Computed values

When Ge substituting for In in LaInAl (P31m) (1 in 9) is calculated with r2SCAN+SOC (remark: doubtful: it includes the strain energy of another functional's geometry), the substitutional energy is 0.23 eV.
When Ge substituting for Al in In2AlAs3 (Cm) (1 in 5) is calculated with PET-OMat-S (machine-learned potential), the substitutional energy is 1.16 eV.